[HSE06] V_O near the SiO2/GaN interface on the polar faces of GaN, 1.4 Å into the amorphous SiO2 from interface 2, the N face, (000-1), of GaN against SiO2, at a site bonded to 2 Si (remark: one site in one model; includes a wider rearrangement of the stack; not converged with the cell's size; this method missed its lab check): transition level above valence band of GaN (+2/0) = 2.50 eV, transition level below conduction band of GaN (+2/0) = 0.71 eV, transition level above valence band of amorphous SiO2 (+2/0) = 3.54 eV, transition level below conduction band of amorphous SiO2 (+2/0) = 3.93 eV
[r2SCAN] V_N defect in the interface region of Al2O3 on GaN(0001), 1.5 Å into the GaN from interface 1, the Ga face, (0001), of GaN against Al2O3, at a site bonded to 4 Ga (remark: one site in one model; one charge is only metastable; the defect moves or rebonds away from this site; includes a wider rearrangement of the stack; the same calculation in HSE06 missed its lab check): transition level above valence band of GaN (+1/0) = 3.20 eV, transition level above valence band of GaN (+1/-1) = 2.68 eV
[HISS] V_N near the Si3N4/GaN interface on the polar faces of GaN, 1.4 Å into the GaN from interface 1, the Ga face, (0001), of GaN against Si3N4, at a site bonded to 4 Ga (remark: one site in one model; the same calculation in HSE06 missed its lab check): transition level above valence band of GaN (+3/+1) = 0.86 eV, transition level above valence band of GaN (+1/0) = 3.54 eV, transition level above valence band of GaN (0/-1) = 3.72 eV
[HSE06] interstitial H near the interface of pseudomorphic Al0.25Ga0.75N on GaN(0001), 2.5 Å into the Al0.25Ga0.75N from interface 1, the Ga face, (0001), of GaN against Al0.25Ga0.75N, bonded to 1 Ga + 1 N at charge +1, bonded to 1 Al + 2 Ga at charge -1 (remark: one site in one model; its depth differs with its charge; this method missed its lab check): transition level above valence band of GaN (+1/-1) = 2.79 eV, transition level below conduction band of GaN (+1/-1) = 0.42 eV, transition level above valence band of Al0.25Ga0.75N (+1/-1) = 2.99 eV, transition level below conduction band of Al0.25Ga0.75N (+1/-1) = 0.73 eV